First-principles data

| crystal | symmetry | theory | remark | magnetic moment per atom [μB per atom] |
|---|---|---|---|---|
| PrPdSn | Pnma | r2SCAN | 4f moments left out | 0.00 |
| RbGaO2 | Pbca | r2SCAN | - | 0.00 |
| tetragonal Pm2Eu | I4/mmm | r2SCAN | 4f moments left out | 2.41 |
| cubic CaPd6As | Fm-3m | r2SCAN | - | 0.00 |
| triclinic Pb15TaTe24 | P1 | r2SCAN+rVV10 | the magnetic order is undecided | 0.03 |
| Na2Ba2Te2O9 | P63/mmc | r2SCAN | - | 0.00 |
| triclinic SrBi3Fe3TiO12 | P1 | r2SCAN+U | - | 0.25 |
| orthorhombic Sc4NiGe8 | Pmm2 | r2SCAN | - | 0.00 |
| tetragonal SrAl12 | I4/mmm | r2SCAN | - | 0.00 |
| trigonal Ni9Pt2Sb | P-3m1 | r2SCAN | - | 0.51 |
| cubic BaTh31 | Pm-3m | PBEsol | - | 0.00 |
| orthorhombic Gd3BiO4Br4 | Amm2 | r2SCAN | the magnetic order is undecided | 0.00 |
| tetragonal Li2Ni2H5 | P4/mmm | r2SCAN | - | 0.00 |
| rhombohedral Y2TeSe | R3m | r2SCAN | the magnetic order is undecided | 0.00 |
| tetragonal MgFeGaO4 | P4_122 | r2SCAN+U | - | 0.00 |
| tetragonal Ti3Pd | P4/mmm | r2SCAN | the magnetic order is undecided | 0.78 |
| trigonal MgCd2O3 | P-3m1 | HSE06 | - | 0.00 |
| monoclinic Ba2YAg5S6 | C2/m | r2SCAN+rVV10 | - | 0.00 |
| triclinic Zn3Ni36RhO40 | P-1 | HSE06 | the magnetic order is undecided | 0.09 |
| orthorhombic PuIn5 | Cmmm | r2SCAN | - | 0.00 |
| Ca2MoO5 | C2 | r2SCAN | - | 0.00 |
| orthorhombic Hg3Se2S | Imm2 | r2SCAN+rVV10 | - | 0.00 |
| triclinic Ca4Zr4Ge7SiO28 | P1 | r2SCAN | - | 0.00 |
| cubic Ti3GaC | Pm-3m | r2SCAN | - | 0.00 |